cubic BP, Cr at the B position (Cr_B), neutral charge state, spin magnetic moment 3 μ_B; r2SCAN + T-matrix and Boltzmann transport (remark: this method missed its lab check; leaves out scattering by the defect's spin or reorientation; rough, as its electronic state depends on the k-points); critical defect density n_c for a 10% loss of lattice thermal conductivity (LTC) at room temperature 9.2e+17 per cm³; critical defect density n_c for a 50% loss of lattice thermal conductivity (LTC) at room temperature 1.5e+19 per cm³
bare Mo(110), inhibitor layer of (diethylamino)trimethylsilane (bound by SiMe3(NEt2) → C4H10N* + SiC3H9*), 1.54 nm² cell; rev-vdW-DF2//r2SCAN+rVV10 (remark: r2SCAN+rVV10 missed its lab check on layers' densities and losses); maximum coverage before sites run out or added molecules gain over 0.9 eV less than the first 1.3 molecules per nm²